First-principles data

LuY2Tc (space group Pnma) by a learned potential, quasi-harmonic to first order, on a structure that the potential relaxed and DFT didn't => average linear thermal expansion coefficient at 300 K (machine-learning potential) 9.0 10⁻⁶/K, mean linear thermal expansion coefficient from 300 to 1000 K predicted by a machine-learning potential 9.2 10⁻⁶/K, average Grüneisen parameter at 300 K from a machine-learning potential 1.11, (∂P/∂T)_V at 300 K from a machine-learned interatomic potential 1.72 MPa/K, linear thermal expansion coefficient along the a axis at 300 K from a machine-learning potential 17.3 10⁻⁶/K, coefficient of thermal expansion in the b direction at 300 K calculated with a machine learning interatomic potential 12.6 10⁻⁶/K
NiP3 (space group Im-3) by a learned potential, quasi-harmonic to first order, on a structure that the potential relaxed and DFT didn't => average linear thermal expansion coefficient at 300 K (machine-learning potential) 7.1 10⁻⁶/K, mean linear thermal expansion coefficient from 300 to 1000 K predicted by a machine-learning potential 8.1 10⁻⁶/K, average Grüneisen parameter at 300 K from a machine-learning potential 1.12, (∂P/∂T)_V at 300 K from a machine-learned interatomic potential 2.64 MPa/K, linear thermal expansion coefficient along the a axis at 300 K from a machine-learning potential 7.1 10⁻⁶/K, coefficient of thermal expansion in the b direction at 300 K calculated with a machine learning interatomic potential 7.1 10⁻⁶/K